Computed values

Compound  Symmetry  System  Functional  DOS within ~0.2 eV of E_F [states/eV per atom]
PdPtTi6  Pm-3  -  SCAN+rVV10  1.198
ordered In0.5Ga0.5P0.5Sb0.5  P3m1  -3% biaxial strain in the (0001) plane  HSE06  0.098